The reaction HF(g) → HF(surface, split or whole) on hydroxylated β-Ga₂O₃(010) surface (initially 5.8 terminal OH nm⁻² and 5.8 bridging OH nm⁻²) at an adsorbed HF coverage of 1.5 nm⁻² (A = 1.37 nm² per surface cell) was studied in r²SCAN+rVV10 (remark: not checked against measurements), where its mean differential reaction energy over the range from zero to this coverage equals -1.51 eV and its average reaction energy from 0.7 per nm² to this coverage equals -1.50 eV.
Within RPA@PBEsol//r²SCAN+rVV10, the reaction 1/2 F2(g) → F(surface) on initially bare Si0.5Ge0.5(100), with buckled dimers (p(2×2)), after adsorbing 6.5 F per nm² (A = 1.23 nm² per surface cell) (remark: r2SCAN+rVV10 missed its lab check on metals; a rebuilt layer, which a real surface needn't reach; one random arrangement of the alloy) is found to have a mean differential reaction energy over the range from zero to this coverage of -4.29 eV.
Within RPBE//r²SCAN+rVV10, the reaction HCl(g) → Cl(surface) + 1/2 H2(g) on initially bare β-Si3N4(10-10), after adsorbing 1.5 Cl per nm² (1.32 nm² cell) (remark: not checked against measurements; a rebuilt layer, which a real surface needn't reach) is found to have a mean differential reaction energy over the range from zero to this coverage of -2.08 eV.
Within r²SCAN+rVV10, the reaction H(surface) + HBr(g) → Br(surface) + H2(g) on Si(110), with one H on each top Si atom, after replacing 4.8 H per nm² by Br (1.25 nm² cell) (remark: this method missed its lab check on metals) is found to have a mean differential reaction energy over the range from zero to this coverage of -0.84 eV and an average reaction energy from 2.4 per nm² to this coverage of -0.80 eV.
The reaction HCl(g) → HCl(surface, split or whole) on hydroxylated monoclinic HfO2(001), with 7.6 bridging OH per nm², after adsorbing 3.8 HCl per nm² (1.05 nm² cell) was studied in HSE06//r²SCAN+rVV10 (remark: not checked against measurements), where its mean differential reaction energy over the range from zero to this coverage equals -1.26 eV and its average reaction energy from 1.9 per nm² to this coverage equals -1.14 eV.
The reaction 1/2 H2(g) → H(surface) on initially bare Rh(111), after adsorbing 4.0 H per nm² (0.75 nm² cell) was studied in rev-vdW-DF2//r²SCAN+rVV10 (remark: r2SCAN+rVV10 missed its lab check; r2SCAN+rVV10's magnetism here may be an artefact), where its mean differential reaction energy over the range from zero to this coverage equals -0.52 eV and its average reaction energy from 1.3 per nm² to this coverage equals -0.52 eV.
Within rev-vdW-DF2//r²SCAN+rVV10, the reaction HBr(g) → Br(surface) + 1/2 H2(g) on initially clean NiSi(010) (Pnma setting, b the shortest axis) after adsorption of 14.2 Br/nm² (A = 1.13 nm² per surface cell) (remark: not checked against measurements; a rebuilt layer, which a real surface needn't reach; the starting surface has a lower form) is found to have a mean differential reaction energy over the range from zero to this coverage of -0.83 eV.
Within rev-vdW-DF2//r²SCAN+rVV10, the reaction F(g) → F(surface) on F-adsorbed Ru(0001) (θ = 7.9 F/nm², initially adsorbate-free surface) (A = 0.76 nm² per surface cell) (remark: r2SCAN+rVV10 missed its lab check) is found to have a mean differential reaction energy over the range from zero to this coverage of -4.21 eV.
The reaction HF(g) → HF(surface, split or whole) on HF-adsorbed hydroxylated hexagonal La₂O₃(0001) (1.7 HF nm⁻², rearranged OH termination) (A = 1.20 nm² per surface cell) was studied in HSE06//r²SCAN+rVV10 (remark: not checked against measurements; a rebuilt layer, which a real surface needn't reach), where its mean differential reaction energy over the range from zero to this coverage equals -1.75 eV and its average reaction energy from 0.8 per nm² to this coverage equals -1.64 eV.
The reaction OH(surface) + HCl(g) → Cl(surface) + H2O(g) on hydroxylated bixbyite Y2O3(111), with 3.1 bridging OH per nm², after replacing 3.1 OH per nm² by Cl (1.94 nm² cell) was studied in RPBE//r²SCAN+rVV10 (remark: not checked against measurements), where its mean differential reaction energy over the range from zero to this coverage equals -0.59 eV and its average reaction energy from 2.1 per nm² to this coverage equals -0.23 eV.
Within HSE06//r²SCAN+rVV10, the reaction HCl(g) → HCl(surface, split or whole) on fully dehydroxylated, siloxane-bridged α-quartz SiO₂(0001) following uptake of 0.7 HCl/nm² on the clean surface (A = 1.44 nm² per surface cell) (remark: not checked against measurements; a rebuilt layer, which a real surface needn't reach) is found to have a mean differential reaction energy over the range from zero to this coverage of -0.72 eV.
Within rev-vdW-DF2//r²SCAN+rVV10, the reaction 1/2 Cl2(g) → Cl(surface) on Cl-adsorbed Cu(100) (θ = 11.8 Cl/nm², initially adsorbate-free surface) (A = 1.01 nm² per surface cell) (remark: r2SCAN+rVV10 missed its lab check; a rebuilt layer, which a real surface needn't reach) is found to have a mean differential reaction energy over the range from zero to this coverage of -1.59 eV and an average reaction energy from 7.9 per nm² to this coverage of -0.69 eV.